Computed values

formula, space group, case, theory, result
Zn₄Cu₄As₃P, "I4mm, No. 107", -, vdW-DF3-opt2, density of states within about 0.4 eV of the Fermi energy 0.258 states/eV per atom
CoPt₃Al₄, "R3, No. 146", -, r²SCAN, density of states within about 0.4 eV of the Fermi energy 0.512 states/eV per atom; Γ-point frequency of the computational cell's topmost phonon branch 372.1 1/cm; ΔE_mix vs. P213 PtAl and P213 CoAl 31.54 meV per atom
BaMgAl₃, "F222, No. 22", -, HSEsol, density of states within about 0.4 eV of the Fermi energy 0.297 states/eV per atom; Γ-point frequency of the computational cell's topmost phonon branch 337.1 1/cm
Sr2Ca2Ru4SiGe3, I4mm, +0.8% biaxial strain in the (001) plane, r²SCAN+SOC, density of states within about 0.4 eV of the Fermi energy 0.381 states/eV per atom; E(ε) − E(0) 1.565 meV per atom; average of the two in-plane principal stresses (tension taken as positive) 1.307 GPa
SrPd₂Pt₂Ag, "Imm2, No. 44", -, WC, density of states within about 0.4 eV of the Fermi energy 0.607 states/eV per atom
Ti₂Mo₂Se₅Te₃, "P3m1, No. 156", -, optB88-vdW, density of states within about 0.4 eV of the Fermi energy 0.400 states/eV per atom
Gd2In, P63/mmc, -, r²SCAN, density of states within about 0.4 eV of the Fermi energy 0.907 states/eV per atom; near-EF spin polarization 34.24 %; largest local spin magnetic moment μ_spin 7.096 μB
Zr₆Cr₃IrPt₂, "Cmmm, No. 65", -, vdW-DF2, density of states within about 0.4 eV of the Fermi energy 0.772 states/eV per atom; near-EF spin polarization -36.02 %; largest local spin magnetic moment μ_spin 1.037 μB
TaNbWC₂, "P2/m, No. 10", -, r²SCAN, density of states within about 0.4 eV of the Fermi energy 0.443 states/eV per atom; polycrystalline shear modulus in the Voigt-Reuss-Hill approximation 142.4 GPa; polycrystalline Young's modulus (Hill) 368.6 GPa; Γ-point frequency of the computational cell's topmost phonon branch 659.2 1/cm; ΔE_mix vs. R3̄m TaNb₂C₂ and R3̄m TaW₂C₂ -8.209 meV per atom; Poisson's ratio (Voigt–Reuss–Hill average) 0.294
Ni₉GaGe₂, "P3̄m1, No. 164", -, PBEsol, density of states within about 0.4 eV of the Fermi energy 0.898 states/eV per atom; near-EF spin polarization -8.25 %; polycrystalline shear modulus in the Voigt-Reuss-Hill approximation 97.06 GPa; polycrystalline Young's modulus (Hill) 253.1 GPa; Γ-point frequency of the computational cell's topmost phonon branch 299.1 1/cm; largest local spin magnetic moment μ_spin 0.083 μB
V₉Ti₂Re, "Cmmm, No. 65", "(010) biaxial strain, ε = +3%", HSE06, density of states within about 0.4 eV of the Fermi energy 1.046 states/eV per atom; E(ε) − E(0) 12.65 meV per atom; average of the two in-plane principal stresses (tension taken as positive) 4.100 GPa
YNi₆P₄, "P6̄m2, No. 187", -, HSE06, density of states within about 0.4 eV of the Fermi energy 0.296 states/eV per atom